Simulation summary

formula & space group & system & method & result \\
\hline
nickel monoaluminide & Pm-3m, No. 221 & Ru randomly substituted for Ni, 11.8 defects per 100 lattice sites, i.e. 24% of the Ni sublattice & DFT (PBEsol) & typical spacing from one ruthenium atom to the closest other ruthenium atom 2.95 Å; typical shortest Ru–Ni distance for each Ru atom 2.85 Å; typical shortest Ru–Al distance for each Ru atom 2.50 Å; typical spacing from one nickel atom to the closest other nickel atom 2.85 Å; typical shortest Ni–Al distance for each Ni atom 2.47 Å; typical spacing from one aluminum atom to the closest other aluminum atom 2.84 Å \\
titanium nitride & Fm-3m, No. 225 & Ru randomly substituted for Ti, 2.9 defects per 100 lattice sites, i.e. 6% of the Ti sublattice & DFT (PBEsol) & typical spacing from one ruthenium atom to the closest other ruthenium atom 4.53 Å; typical shortest Ru–Ti distance for each Ru atom 2.86 Å; typical shortest Ru–N distance for each Ru atom 2.12 Å; typical spacing from one titanium atom to the closest other titanium atom 2.93 Å; typical shortest Ti–N distance for each Ti atom 2.09 Å; typical spacing from one nitrogen atom to the closest other nitrogen atom 2.95 Å \\